DFT results

Ni3C (R-3c), element: C, hole: whole
functional: r²SCAN, with a whole hole
position of the first maximum in the first derivative of the full-core-hole C K-edge XAS spectrum: 283.7 eV
C K-edge first-peak energy with a full core hole: 285.1 eV
σ_abs at the first C K-edge XAS peak (FCH): 3.646 Mb
position of the most intense feature in the carbon K-edge spectrum calculated with a full 1s hole: 285.1 eV

orthorhombic CCl2F2 (dichlorodifluoromethane) (Fdd2), element: C, hole: whole
functional: r²SCAN, with a whole hole
position of the first maximum in the first derivative of the full-core-hole C K-edge XAS spectrum: 292.0 eV
C K-edge first-peak energy with a full core hole: 292.4 eV
σ_abs at the first C K-edge XAS peak (FCH): 9.821 Mb
position of the most intense feature in the carbon K-edge spectrum calculated with a full 1s hole: 294.2 eV